Calculated properties

wolframite-type magnesium tungstate (P2/c), substitutional Rh impurity at the Mg site, sublattice concentration 1/4
functional: r²SCAN
lattice parameter along the a axis: 4.683 Å
lattice parameter b: 5.724 Å
cell length c: 4.932 Å
mean dopant-site bond length (CN = 6): 2.105 Å
change in cell volume per atom: 0.809 %

IrRh2S8 (P-1)
functional: r²SCAN
formation enthalpy: -0.5 eV per atom

Rh7Si (Pmm2)
functional: AM05
D(E) averaged from about 0.4 eV below to about 0.4 eV above EF: 1.277 states/eV per atom

Ba4N2FBr (R-3m), substitutional P impurity at the N site, sublattice concentration 1/8
functional: RS-DDH
calculated widest DOS gap near the Fermi level EF: 2.253 eV
calculated E_LUMO − E_HOMO: 2.253 eV

Sr2YCu3O6 (P4/mmm), (101)-oriented surface, thickness t = 3.6 Å
functional: HSE06
vacuum work function: 4.6 eV

Sc2TeS (R3m), (11-20)-oriented surface, thickness t = 3.8 Å
functional: WC
D(E) averaged from about 0.2 eV below to about 0.2 eV above EF: 0.987 states/eV per atom

lithium orthoniobate (Li3NbO4) (I-43m), substitutional Au impurity at the Nb site, sublattice concentration 1/4
functional: HSE06
substitution energy E_sub: 11.7 eV

Ti3B4 (Immm), (010)-oriented surface, thickness t = 8.1 Å
functional: LDA
D(E) averaged from about 0.2 eV below to about 0.2 eV above EF: 0.654 states/eV per atom

Ru2Al3 (I4/mmm)
functional: r2SCAN-L
D(E) averaged from about 0.2 eV below to about 0.2 eV above EF: 0.259 states/eV per atom

LiAgPbMnCl6 (R3)
functional: PBEsol+SOC
magnetic moment: 0.5 μB per atom

La4SnSbSe2 (P2/m), neutral Sb vacancy, cell size N_atoms = 32
functional: MS1
D(E) averaged from about 0.4 eV below to about 0.4 eV above EF: 0.433 states/eV per atom

Sn2TiO4 (P42/mbc), substitutional Au impurity at the Sn site, sublattice concentration 1/8
functional: r2SCAN+rVV10
substitution energy E_sub: 2.5 eV

Sc2W2C3 (C2/m)
functional: PBEsol
D(E) averaged from about 0.2 eV below to about 0.2 eV above EF: 0.332 states/eV per atom
arithmetic mean of the Voigt and Reuss shear moduli: 127.4 GPa
modulus of elasticity (Hill average): 308.3 GPa
isotropic Poisson ratio (VRH): 0.210
isotropic aggregate VP: 6.112 km/s
S-wave velocity of the polycrystalline material: 3.704 km/s

Ca2Cu4AlGe3 (C222)
functional: r²SCAN
D(E) averaged from about 0.4 eV below to about 0.4 eV above EF: 0.370 states/eV per atom

Mn3Co2 (C2/c), (001)-oriented surface, thickness t = 5.8 Å
functional: PET-OMat-S (machine-learned potential)
γ_surf: 3.0 J/m²

LaMoN3 (P21/m)
functional: PET-OMAD-S (machine-learned potential)
atomic volume: 17 Å³/atom